Computed values

With PBEsol, we obtain for tetragonal AgIn5Na (P4/mmm, No. 123) a net spin moment of 0.00 μB per atom.

Calculations on cubic La3Lu (Pm-3m, No. 221) with r²SCAN+rVV10 yield a net spin moment of 0.00 μB per atom.

Calculations on Co2NiBeSi4 (R-3m) with r2SCAN yield a net spin moment of 0.00 μB per atom.

Calculations on orthorhombic B3NbOs (Cmcm, No. 63) with r2SCAN yield a net spin moment of 0.00 μB per atom.

With r2SCAN, we obtain for tetragonal Hg3Mg4P2 (I4/mmm, No. 139) a net spin moment of 0.00 μB per atom.

Calculations on monoclinic LaN2 (C2/c, No. 15) with r2SCAN yield a net spin moment of 0.00 μB per atom.

Calculations on monoclinic Cl3LiTe2 (C2/m, No. 12) with r²SCAN+D4 yield a net spin moment of 0.00 μB per atom.

With r2SCAN, we obtain for monoclinic F11Zr3 (C2, No. 5) a net spin moment of 0.00 μB per atom.